Computed values

Calculations on AgZn$_2$GaS$_4$ (Pmn2$_1$) with HSE06 yield a computed energy gap of 2.85 eV. With r2SCAN, we obtain for Zn$_3$BeTe$_4$ (P-43m) a computed energy gap of 2.28 eV. With G0W0 with spin-orbit coupling, we obtain for Sc2HfO5 (Pnma) a computed energy gap of 4.96 eV. Calculations on CuZn$_2$AlTe$_4$ (I-42m) with HSE06+D3 yield a computed energy gap of 2.41 eV.